Simulation summary

With r²SCAN, we obtain for Be2HgZnTe4 [P3m1] a CBM effective mass of 0.15 mₑ.
Calculations on GaAsSiTe [P3m1] with r²SCAN+rVV10 (remark: doubtful) yield a CBM effective mass of 0.11 mₑ.